With PBEsol ΔSCF on r²SCAN geometries, we obtain for a Ti atom (bonded to 5 N at 1.99 to 2.16 Å and 1 F at 2.25 Å; bonded to the added F; in the electrode's outer plane against the amorphous HfO2) at F on O's site (2.1 Å into the amorphous HfO2 from the electrode's outer plane) in a stack of pair of (001) TiN electrodes separated by amorphous HfO2 and amorphous SiO2 (stack enriched in O by 1.7 atoms/nm²) (remark: atoms' shifts narrowly missed their lab check; one small model of the interface; the stack has a lower, rebuilt form) a Ti 2p BE shift vs. the same atom without the defect of -0.23 eV, an initial-state part of the defect-induced Ti 2p BE shift (same atom, with vs. without the defect) of -0.25 eV and a screening part of the defect-induced Ti 2p core-level shift (same atom, with vs. without the defect) of 0.02 eV. Calculations on the (Ga_Si + Ti_Si) complex in 4H-silicon carbide [P6_3mc, no. 186] (4H polytype, charge -1, on the Si site with 4 C at 1.89 to 1.90 Å and the Si site with 4 C at 1.88 to 1.89 Å, atom: Ti with 4 C at 1.97 to 2.02 Å, part of the defect) with PBEsol ΔSCF on r²SCAN geometries (remark: such values missed their lab check, which had only other elements) yield a Ti 2p binding energy minus that of titanium substituting for silicon in charge state 0 of -0.54 eV.